Crystal	Symmetry	Method	Calculated band gap with SOC [eV]
Ca2Pt2Zn3Ga	Cm, No. 8	DFT (r2SCAN)	0.00
HfZr3Cu4	Cm, No. 8	DFT (r2SCAN)	0.00
MgAg7In2Sn2	I4/mmm, No. 139	DFT (r2SCAN)	0.00
Ca4RhSb	C2/c, No. 15	DFT (r2SCAN)	0.00
La2MnPt6B	R-3m, No. 166	DFT (r2SCAN)	0.00
Sr2CaPd3Sb4	P-4m2, No. 115	hybrid DFT (HSE06)	0.00
TaPdCu4	F-43m	DFT (r2SCAN)	0.00
HfZrGe2	R-3m, No. 166	DFT (r2SCAN)	0.00
NbMnCoPt	Pmmm, No. 47	DFT (r2SCAN)	0.00
HfSe	Pnma	hybrid DFT (HSE06)	0.00
ScAuSn	P63mc, No. 186	hybrid DFT (HSE06)	0.00
HfPt2Zn	I4/mmm, No. 139	DFT (r2SCAN)	0.00
Fe2Co2NiIrAl2	P-4m2, No. 115	DFT (r2SCAN)	0.00
ScHf2Zr3	P-62m	DFT (r2SCAN)	0.00
NbV2Sn	Ama2, No. 40	DFT (r2SCAN)	0.00
PuPb3	Pm-3m	DFT (r2SCAN)	0.00
LaYPt4Sn2	P-6m2, No. 187	DFT (r2SCAN)	0.00
Sn3AsTe2	C2/c, No. 15	r2SCAN+rVV10	0.00
Sr10Mg5WMo4O30	P-1	hybrid DFT (HSE06)	3.59
Mg8AuAl2	Immm, No. 71	DFT (r2SCAN)	0.00
La4TiSn8	Pmm2, No. 25	DFT (r2SCAN)	0.00
BaSbBr	P21/m, No. 11	r2SCAN+rVV10	0.13
Zr2AuGa2	C2/m, No. 12	DFT (r2SCAN)	0.00
Ta3Rh4In	Pmma	DFT (r2SCAN)	0.00